First-principles data

Task: estimate the r2SCAN result for In substituting for Sn in Zn2Sn2AsSb3 in C2 (1 in 8).
Answer: computed occupied-unoccupied gap 0.000 eV

Q: What does PBEsol give for vanadium at the titanium position in Mg2 O6 Ti1 Zr1 in P4mm (site fraction 1/4)?
A: The substitution energy E_sub is 2.21 eV.

Task: estimate the HSE06 result for the (100) surface of La3RhSe2 in I4/mmm (8.5 Å film) (remark: doubtful).
Answer: N(E) within ~0.2 eV of E_F 0.430 states/eV per atom

Task: estimate the optPBE-vdW result for aluminum at the magnesium position (Al_Mg) in Ga1 Mg1 Pd2 in Fm-3m (site fraction 1/8).
Answer: substitution energy E_sub -0.05 eV

Q: What does r2SCAN+rVV10 give for a neutral iridium vacancy (V_Ir) in Al6 Cu1 Ir1 in P4/mmm (calculated in a cell of 32 atoms)?
A: The N(E) within ~0.4 eV of E_F is 0.347 states/eV per atom.

Task: estimate the r2SCAN result for Ca2YAu3 in Cmmm.
Answer: N(E) within ~0.2 eV of E_F 0.581 states/eV per atom

Task: estimate the HSE06 result for Sb substituting for S in KNa2PO3S in Cm (1 in 4).
Answer: computed widest gap in the density of states around E_F 2.314 eV, computed occupied-unoccupied gap 1.159 eV, net μ_spin per cell 1 μB and maximum local spin moment 0.295 μB

Q: What does rVV10 give for arsenic at the tellurium position (As_Te) (site 1 of 4) in Hf3 S2 Te4 in P3m1 (site fraction 1/16)?
A: The N(E) within ~0.4 eV of E_F is 0.230 states/eV per atom.

Q: What does PBEsol give for a neutral lanthanum interstitial (La_i) in La2 O2 Zn1 in I4/mmm (25-atom simulation cell, with respect to the elemental phases)?
A: The ΔE_f is 2.41 eV.

Task: estimate the HSE06 result for nitrogen at the carbon position (N_C) (site 6 of 7) in C7 Hf2 Nb2 Ta3 in I4mm (doped with 14.3% nitrogen).
Answer: N(E) within ~0.4 eV of E_F 0.239 states/eV per atom

Task: estimate the r2SCAN result for the (010) facet of C5 O1 Ti6 in C2/m (4.5 Å thin film).
Answer: specific surface energy 4.27 J/m^2

Task: estimate the WC result for As1 In6 P4 Sb1 in Pm (remark: doubtful: it includes the strain energy of another functional's geometry).
Answer: E_form -0.17 eV atom⁻¹